luzonite Ga₀.₇₅Al₀.₂₅As in P4̄3m, cubic, Mn incorporated on the Al sublattice (Mn_Al), chemically ordered alloy by r²SCAN → shortest Mn–As bond length, q = 0 2.46 Å, magnitude of the Mn displacement from its lattice site for defect charge 0 0.01 Å, shortest Mn–As bond length, q = -1 2.49 Å, magnitude of the Mn displacement from its lattice site for defect charge -1 0.00 Å